Simulation summary

When *CH2CHCH2 + *O → *CH2CHCH + *OH on Rh(100) is calculated with harmonic transition-state theory on optB88-vdW//rev-vdW-DF2 (remark: the same calculation in rev-vdW-DF2 missed its lab check on barriers), the lg(kf/s⁻¹) at 200 °C, site-normalised, unit coverages is 1.8, the lg(kf/s⁻¹) at 300 °C, site-normalised, unit coverages is 3.5, the lg(kf/s⁻¹) at 400 °C, site-normalised, unit coverages is 4.8 and the log10 of the reverse rate coefficient in s⁻¹ per surface site at 300 °C, for unit coverages of the reacting species is 3.2.
When the reaction Ni(acac)2* + H* → Ni(acac)* + Hacac* on Al-terminated NiAl(100) (Hacac: acetylacetone (enol), acac: acetylacetonate) is calculated with harmonic transition-state theory on rev-vdW-DF2 (remark: this method missed its lab check on barriers; the path may rise further; an H atom lies under the surface at this top, so a lower path may exist; the barrier may be far too high, as the path may not begin at the reactant's lowest pose; only an estimate, as no saddle converged), the lg(kf/s⁻¹) at 200 °C, site-normalised, unit coverages is -14.9, the lg(kf/s⁻¹) at 300 °C, site-normalised, unit coverages is -9.9, the lg(kf/s⁻¹) at 400 °C, site-normalised, unit coverages is -6.5 and the log10 of the reverse rate coefficient in s⁻¹ per surface site at 300 °C, for unit coverages of the reacting species is -8.6.
We ran HSE06-D3(BJ)//r2SCAN+rVV10 on the etch step (*Ge)(*GeH)2GeH + HF(g) + H2O(g) → (*GeH)2GeHF + *GeH + H2O(g) (HF breaking the Ge-Ge back bond, with H2O as the proton's relay) on Ge(110), with one H on each top Ge atom (1.36 nm² cell) (remark: not checked against measurements) and found that its total adsorption energy of the two co-adsorbed reactants (negative for exothermic adsorption) is -0.65 eV, its ΔE (separated reactants → separated products) is 0.39 eV, its ΔE_rxn from isolated reactants to adsorbed products (before desorption) is 0.33 eV and its energy required to desorb the volatile reaction product is 0.06 eV.
We ran RPBE on Mo at the coincidence interface of Rh(111) with N-terminated wurtzite AlN(000-1) (one solute atom per 0.75 nm², matched at 4:3 surface cells, rotated by 30°, AlN strained by -0.1% and -0.1%) (remark: not checked against measurements; an idealized interface, with no sites tried inside the AlN) and found that its E_seg at the most favorable segregation site, relative to a substitutional site in bulk Rh (negative if bound) is -0.23 eV.
When a Si atom (bonded to 4 O at 1.60 to 1.68 Å; 3.9 Å from the defect's centre; 2.6 Å into the amorphous SiO2 from the SiO2/Hf0.5Zr0.5O2 interface nearest the channel's lower face) at interstitial H (charge +1; 2.8 Å into the amorphous SiO2 from the SiO2/Hf0.5Zr0.5O2 interface nearest the channel's lower face) in a stack of Hf0.5Zr0.5O2/SiO2 on Si(001) is calculated with r2SCAN ΔSCF on HSE06 geometries (remark: atoms' shifts narrowly missed their lab check; one small model of the interface; the frozen core made Si's shifts 12% too large in test molecules; includes this model's interface dipole), the Si 2p BE shift (zero at the mean line inside defect-free Si) is 4.95 eV.
We ran harmonic transition-state theory on optB88-vdW//rev-vdW-DF2 on the reaction Ru(C2H5)Cp(CO)2* → Ru(cyclo[CCHCHCHCH])(C2H5)(CO)2* + H* on Ru(0001) precovered with 5.0 O per nm² (slab cell with a surface area of 1.59 nm²) (remark: the same calculation in rev-vdW-DF2 missed its lab check on clean surfaces' barriers; may be too fast, as any rise to the separated fragments isn't counted) and found that its decadic logarithm of the forward rate coefficient in s⁻¹ at 200 °C is 6.5, its decadic logarithm of the forward rate coefficient in s⁻¹ at 300 °C is 7.5 and its decadic logarithm of the forward rate coefficient in s⁻¹ at 400 °C is 8.2.
We ran PW6B95-D3(BJ)//ωB97X-D3(BJ) on the addition Nb((CH3)3CN)(N(CH3)2)3(g) + BCl3(g) → Nb(BCl2NC(CH3)3)(N(CH3)2)3Cl(g) (remark: not checked against measurements; a species has a lower, rearranged form) and found that its enthalpy of reaction at 298 K is -157.5 kJ mol⁻¹.
We ran PBE0-D3(BJ)/SMD//B3LYP-D4 on the aqueous reaction Si(NH2)(OH)2-NHSiH3 + HF + H3PO4 (Si–N cleavage, silicon nitride cluster model) (associative route in 1 M pre-associated etchant with 3 extra explicit solvent waters) (remark: this method missed its lab check; no saddle was found, so a constrained structure stands in for it) and found that its ΔG‡ of the Si-N bond-breaking transition state TS6 with respect to the separated reactants at 25 °C is -34.6 kJ mol⁻¹.
When a Zn atom (neighbours O at 1.90, 2.03 and 2.06 Å; H at 1.70 Å; nearest metal Zn at 2.83 Å; 1.7 Å from the defect) at two interstitial H from a split H2 (charge 0; as one H on metal and a hydroxyl; the metals nearest to either H are Zn at 1.7 Å, In at 2.1 Å, In at 2.6 Å, In at 2.8 Å and In at 2.9 Å) in a-InZnO (In:Zn = 2:1) is calculated with HSE06 ΔSCF on r2SCAN geometries (remark: not checked against measurements; a learned potential made the glass), the Zn 2p XPS binding energy shift vs. the mean over Zn atoms in the defect-free film is 0.12 eV.
We ran r2SCAN on r2SCAN+rVV10 geometries on a surface Zn atom (bonded to 3 O, and to F of the adsorbate; level with the adsorbate-free surface's top heavy atom) beside intact adsorbed MoF6 on clean wurtzite ZnO(10-10) (surface coverage 0.75 nm⁻²) (remark: at best metastable, as a reacted form is lower; a bond of the surface opens) and found that its ground-state Bader charge of Zn is 1.33 e and its Bader charge on Zn in the core-hole state, including the charge of the hole is 1.91 e.
We ran RPBE on diffusion of the interstitial O along the coincidence interface of RuAl(110) with Si-terminated 3C-SiC(111) (matched at 13:20 surface cells, rotated by 16.1°, SiC strained by 0.8% and -1.3%) (remark: the same calculation in r2SCAN missed its lab check; an idealized interface) and found that its migration energy barrier in the [001] direction is 2.18 eV, its migration energy barrier in the [1-10] direction is 2.18 eV, its minimum migration barrier over directions, relative to the bulk value is 0.92 eV and its migration barrier in the easiest direction minus the bulk's, plus the segregation energy is -1.58 eV.
When ZrO2:(La,Ta) in the polar Pca2₁ phase, on 6.25% and 6.25% of cation sites respectively (in-plane lattice fixed to the polar phase's (001) plane at 0% biaxial strain, most stable orientation of this phase, one Zr28La2Ta2O64 special quasirandom structure) is calculated with DFT (r2SCAN) (remark: not checked against measurements), the relative energy with respect to the ferroelectric Pca2_1 film is 0.0 meV per formula unit.
We ran r2SCAN+rVV10 on an m-ZrO2 (001) slab in vacuum (P21/c, 6 cation layers) (2×1 cell, bare, doped with 2 N for O and 1 O vacancy per 54 Å² cell, dopants in the middle layers) (remark: not checked against measurements; the doped film is only metastable) and found that its mean bond-vector change far from the dopant atoms is 0.06 Å.
When the reaction Ru(C6H6)(chd)* → Ru(C6H6)* + chd* on Al-terminated RuAl(100) precovered with 22.3 Ru per nm² (1.61 nm² cell, chd: 1,3-cyclohexadiene) is calculated with rev-vdW-DF2 (remark: this method missed its lab check on clean surfaces' barriers; the surface itself rearranges; an adsorbate's ring lies on the surface, and has nearly left its metal; it may split as it lands; the search may have missed a lower arrangement of the layer; no saddle, and the path may rise further), the activation energy along the proposed path, from the adsorbed reactant is 1.68 eV.
When the band of the O-H stretch of weakly hydrogen-bonded OH bonded to two Hf (the lower in wavenumber of 2 such; one mode per cell) at the reacting site after the step O-H* + HfCl4 → O-HfCl3* + HCl on amorphous HfO2 surface model (OH coverage = 6.7 nm⁻²) (1.2 nm² per periodic cell) is calculated with r2SCAN+rVV10 (remark: such values missed their lab check in r2SCAN+rVV10; one small patch, and a learned potential made the glass; the product may have lower forms), the harmonic frequency ω is 3676 cm^-1 and the harmonic freq. (deuterated, H → D) is 2677 cm^-1.
When a Ga atom (bonded to 5 O; 2.92 Å from the defect) at an O vacancy holding one H (charge +1; as H on metal; the missing O was bonded to 2 Ga; nearest metals Ga at 1.8 Å, Ga at 2.4 Å, Zn at 2.7 Å, Ga at 2.9 Å and Zn at 3.0 Å) in amorphous In-Ga-Zn-O (In:Ga:Zn = 1:4:1) is calculated with HSE06 on r2SCAN geometries (remark: such values missed their lab check; a learned potential made the glass), the nuclear quadrupole coupling constant C_Q of ⁷¹Ga is -30.0 MHz.
We ran DFT (r2SCAN) on Cr on Al's site in rhombohedral LaAlO3 (space group R-3c) (net spin 2 μB at charge +1 and 3 μB at charge 0) (remark: the carrier changes its orbital on the way; from an extrapolated curve; such barriers missed their lab check, and real ones can be far lower) and found that its classical barrier to hole trapping by the defect in charge state 0, from configuration-coordinate curves is 0.01 eV.
When a Ga atom (bonded to 4 O; 2.94 Å from the defect) at interstitial H (charge -1; as a hydroxyl; nearest metals Ga at 2.2 Å, Ga at 2.3 Å, Ga at 2.3 Å, Ga at 2.6 Å and Ga at 2.7 Å) in a-InGaO (In:Ga = 1:5) is calculated with LAK on r2SCAN geometries (remark: such values missed their lab check; a learned potential made the glass; metals trap two of the electrons, and in HSE06 such forms are almost never as stable as charge +1; includes a lasting rearrangement of the glass; the sign means little, as η is near 1), the nuclear quadrupole coupling constant C_Q of ⁷¹Ga is -19.8 MHz.
When sphalerite-type GaN with Zn and Sn occupying 12.5% and 12.5% of the cation sublattice, respectively (fully relaxed Ga36Zn6Sn6N48 supercell, one special quasi-random structure) is calculated with DFT (r2SCAN) (remark: the same calculation in HSE06 missed its lab check), the theoretical band-gap energy (counting any defect levels) is 1.07 eV.
We ran optB88-vdW//rev-vdW-DF2 on the reaction SiH3N(CH3)2* → N(CH3)2* + SiH3* on Si-terminated NiSi2(111) precovered with 15.6 Ni per nm² (1.15 nm² cell) (remark: the same calculation in rev-vdW-DF2 missed its lab check on clean surfaces' barriers; it binds differently on the clean surface; the clean surface's value is doubtful) and found that its ΔETS relative to the clean surface (gas-phase reference for both) is -0.46 eV.
We ran harmonic transition-state theory on rev-vdW-DF2 on the reaction cyclo[CH(SiH3)CHCHCHCH]* → cyclo[CH(SiH2)CHCHCHCH]* + H* on Mo/Si-terminated tetragonal MoSi2(110) (remark: this method missed its lab check on barriers; an earlier saddle may be higher) and found that its decadic logarithm of the forward rate coefficient in s⁻¹ at 200 °C is 12.0, its decadic logarithm of the forward rate coefficient in s⁻¹ at 300 °C is 12.4, its decadic logarithm of the forward rate coefficient in s⁻¹ at 400 °C is 12.6, its log10 of the reverse rate coefficient in s⁻¹ per surface site at 300 °C, for unit coverages of the reacting species is 10.8 and its log10 of the probability of reaction per surface impingement from the gas at 300 °C is 0.0.
When an O atom (of a hydroxyl; neighbours Zn at 2.05 Å (which has 5 O), In at 2.21 Å (5 O), In at 2.50 Å (7 O); H at 0.979 Å; 0.98 Å from the defect) at interstitial H (charge -1; as a hydroxyl; nearest metals Zn at 2.6 Å, In at 2.9 Å, In at 2.9 Å, Ga at 3.0 Å and In at 3.1 Å) in amorphous In-Ga-Zn-O (In:Ga:Zn = 3:1:1) is calculated with DFT (r2SCAN) (remark: such values missed their lab check; a learned potential made the glass; it may ionize in a larger cell; metals trap two of the electrons, and in HSE06 such forms are almost never as stable as charge +1), the ¹⁷O NMR quadrupolar coupling parameter C_Q is -5.49 MHz and the ηQ is 0.40.
When V_O defect in the interface region of Al2O3 on Al0.25Ga0.75N(0001) (1.1 Å into the amorphous Al2O3 from interface 1, the Ga face, (0001), of Al0.25Ga0.75N against Al2O3, total charge 0, reaction: the O vacancy + H2 → 2 H on its cations) is calculated with RPBE (remark: one path at one site in one model; the start was held apart, and is no minimum; not checked against measurements), the formation energy of the initial state from the neutral site and gas-phase H2 is 1.53 eV.
When the (Y_Al–Zr_Al) defect complex in wurtzite aluminium nitride (space group #186) (charge -1, spin 1, about Cs symmetry, nucleus: Zr with 5 N at 2.10 to 2.79 Å, part of the defect and with the most spin) is calculated with DD-PBE0 on HSE06 geometries (remark: hardly checked against measurements for such a metal; sensitive to the k-mesh; the orbital term is left out, and may be large; the isotropic part lacks core polarization), the ⁹¹Zr anisotropic hyperfine coupling constant b (A∥ = a + 2b) is -7.15 MHz.